crystal & space group & functional & result \\
\hline
AlZrSc2N & P4/mmm, tetragonal & r²SCAN & Zr quadrupolar coupling constant C_Q (absolute value) 74.6 MHz; highest zero-field quadrupole resonance frequency of the Zr nuclei 22.4 MHz; V_zz at the Al nucleus 0.27 ×10²¹ V/m²; EFG asymmetry parameter η at the Al site 0.00; Al quadrupolar coupling constant C_Q (absolute value) 0.943 MHz; highest zero-field quadrupole resonance frequency of the Al nuclei 0.283 MHz \\
Pt6RhZr & P4/mmm, tetragonal & r²SCAN & Rh-projected spin moment magnitude from a calculation with spin-orbit coupling 0.90 μB; Pt-projected spin moment magnitude from a calculation with spin-orbit coupling 0.17 μB; net spin moment μ_S from a spin-orbit calculation 1.84 μB per formula unit \\
Ga3Rh2Y3 & Cmcm, orthorhombic & r²SCAN & ε_1 at 633 nm -2.7; imaginary part of the dielectric function at 633 nm 17 \\
Li3GdB2O6 & P21/c, monoclinic & r²SCAN & bulk modulus K 86 GPa \\
Ga2Mg2Y & I4/mmm, tetragonal & r²SCAN & width of the hyperbolic region 0.00 eV; average interband dielectric loss factor ε″ over the 800–2500 nm band 41 \\
W3V2 & P-1, triclinic & r²SCAN & V 3d electron count per atom (filled states) 3.9; occupied V 3d band center relative to the Fermi level -1.54 eV; W 5d electron count per atom (filled states) 5.0; occupied W 5d band center relative to the Fermi level -2.49 eV \\
Ti4ZnGeN2 & P-6m2 & r²SCAN & Ge quadrupolar coupling constant C_Q (absolute value) 93.1 MHz; highest zero-field quadrupole resonance frequency of the Ge nuclei 15.5 MHz; V_zz at the N nucleus 0.07 ×10²¹ V/m²; EFG asymmetry parameter η at the N site 0.00; N quadrupolar coupling constant C_Q (absolute value) 0.035 MHz; highest zero-field quadrupole resonance frequency of the N nuclei 0.026 MHz \\
silver plumbite (Ag2PbO2) & C2/c, monoclinic & r2SCAN shifted to the HSE06 gap & computed blueshift of the absorption onset from the bandgap 0.70 eV; direct-transition absorption onset at α = 10 × 10⁴ cm⁻¹ 3.34 eV; α_dir(589 nm) 0.00 per μm; ideal solar cell efficiency η (thickness L = 0.5 μm, direct absorption) 4.4 % \\